Calculated properties

* TiRb2F5 in #123, Br_F center (2-fold site), substituted fraction x = 1/20: GAM near-Fermi-level density of states (DOS, window half-width ≈ 0.4 eV) 0.342 states/eV per atom, near-EF spin polarization 99.86 %, total spin magnetic moment of the cell 4 μB, maximum local spin moment 0.962 μB
* Sn5MgTe6(010) slab in #12, d_slab = 19.8 Å: PBEsol calculated band gap 0.2 eV
* AuAsO4 in #82: MACE-MPA-0 (machine-learned potential) elastic constant C44 22.24 GPa, Voigt-Reuss-Hill Poisson ratio ν_VRH 0.193, speed of sound (longitudinal, polycrystalline) 3.424 km/s, shear sound speed (polycrystalline) 2.112 km/s, Debye temperature ΘD from the average sound velocity 283.0 K
* Sc4CNO2 in #139, V_O^0 center, 40-atom host supercell: LDA near-Fermi-level density of states (DOS, window half-width ≈ 0.4 eV) 0.220 states/eV per atom
* tetragonal yttrium dicarbide in #139, Si_C center, substituted fraction x = 1/16: r²SCAN+rVV10 near-Fermi-level density of states (DOS, window half-width ≈ 0.4 eV) 0.254 states/eV per atom
* Mn2MgF6 in #148: HSE12 maximum local spin moment 4.415 μB
* Yb2OS2 in P21/c, (010) surface, 10.0 Å film: PBEsol surface energy σ 1.3 J/m^2
* Sn4Au5Cu(110) slab in #79, d_slab = 5.9 Å: HSE06 (remark: doubtful) near-Fermi-level density of states (DOS, window half-width ≈ 0.2 eV) 0.327 states/eV per atom
* Pd4PtMg(010) slab in #65, d_slab = 17.4 Å: HISS near-Fermi-level density of states (DOS, window half-width ≈ 0.2 eV) 0.618 states/eV per atom
* Al3Ga2InScN7 in #8: MACE-MPA-0 (machine-learned potential) formation enthalpy -1.0 eV/atom
* Sc4SbTeSe2 in #10: PBEsol calculated band gap 0.0 eV
* GeBi4Se7 in P-3m1, Te substituting for Se (site 1 of 4), 1 in 21: HSE06 calculated maximum bandgap in the neighbourhood of the Fermi energy 0.900 eV, calculated energy of the lowest unoccupied state relative to the highest occupied state 0.900 eV
* CeC3O6H3 in #160, V_O^0 center (3-fold site), 26-site supercell, all Δμ = 0 relative to the elemental phases: r²SCAN (remark: doubtful: it includes the strain energy of another functional's geometry) defect formation enthalpy ΔHf 5.1 eV
* GeAs2Te4 in #166, 2D sheet, 2-layer: HISS electron affinity χ 4.2 eV
* Zn4Pt4Sr3 in #121: r²SCAN lattice constant a 7.798 Å, cell length c 7.798 Å
* cesium hexachloroselenate (Cs2SeCl6) in #225, (110) surface, d_slab = 10.9 Å: PBEsol ionisation energy 6.7 eV
* GaFeMn in #107: PBEsol near-Fermi-level density of states (DOS, window half-width ≈ 0.2 eV) 0.688 states/eV per atom, average electron speed at the Fermi level 2.406 10⁵ m/s, near-EF spin polarization 41.66 %, shear modulus (VRH average) 121.0 GPa, aggregate Young's modulus Y (VRH) 302.2 GPa, elastic constant C11 429.6 GPa
* Pd13Te3 in #227, S_Te center (site 2 of 2), substituted fraction x = 1/6: PBEsol near-Fermi-level density of states (DOS, window half-width ≈ 0.4 eV) 0.644 states/eV per atom
* CoRu2(11-20) slab in #187, d_slab = 6.6 Å: r²SCAN calculated band gap 0.0 eV
* Sc3HfC2S2 in P3m1, P substituting for S (next to 3 Hf and 3 Sc), 1 in 8: r²SCAN near-Fermi-level density of states (DOS, window half-width ≈ 0.4 eV) 0.214 states/eV per atom
* InGa2Te3 in C2/m, sheet, 1 layer: HSE06+D3 ionisation energy 5.4 eV
* VAlO3 in P21/m, (100) surface, 9.8 Å film: PBEsol (remark: not the ground state) surface energy σ 1.4 J/m^2
* Rh4CuZnGa2 in P4/mmm: HSEsol near-Fermi-level density of states (DOS, window half-width ≈ 0.4 eV) 0.356 states/eV per atom
* cadmium iodide (CdI2) in #166, 2D sheet, 1 layer thick: r²SCAN+D3(BJ)-ATM ionisation energy 6.7 eV
* As3Se4 in #166, 2D sheet, 1 layer thick: HSE06+D3(BJ) (remark: doubtful: it includes the strain energy of another functional's geometry) formation enthalpy 0.1 eV/atom
* Cu8Mg3Sr in #156, Mn_Cu center (next to 6 Cu, 3 Mg and 3 Sr), substituted fraction x = 1/24: mBEEF near-Fermi-level density of states (DOS, window half-width ≈ 0.4 eV) 0.373 states/eV per atom, near-EF spin polarization -6.45 %, total spin magnetic moment of the cell 4.282 μB, maximum local spin moment 4.064 μB
* La4PtPd3 in Pmm2: r²SCAN+rVV10 calculated band gap 0.0 eV
* BiPb2ScO6 in #14, Sc_Pb^0 center, 40-atom host supercell: r²SCAN (remark: doubtful: the cell isn't fully relaxed) calculated maximum bandgap in the neighbourhood of the Fermi energy 1.045 eV, calculated energy of the lowest unoccupied state relative to the highest occupied state 0.000 eV
* NiLa5Te2(100) slab in #55, d_slab = 8.1 Å: HSE06 vacuum work function 2.7 eV
* BaO8Cl2 in #70, N_O center (2-fold site), substituted fraction x = 1/32: PBEsol substitutional energy 4.6 eV
* Zn4Cd3Se7 in #146, In_Cd center, substituted fraction x = 1/6: r²SCAN+D4 (remark: doubtful: it includes the strain energy of another functional's geometry) substitutional energy 1.2 eV
* Ga2FeY8(110) slab in #12, d_slab = 9.5 Å: r²SCAN surface energy σ 1.0 J/m^2